First-principles data

crystal; space group; case; functional; calculated widest DOS gap near the Fermi level E_F [eV]; calculated HOMO-LUMO gap [eV]
Sc3GaAl2N6; No. 164; neutral Sc_{Ga} defect, 48-atom simulation cell; r²SCAN+rVV10; 1.220; 1.220